Within PET-OMAD-S (machine-learned potential), a sheet of SnGe2S2Se3Te is found to have an E_mix (reference: Sn3S2Se3Te and Ge3S2Se3Te sheets of the same type) of 16.69 meV atom⁻¹.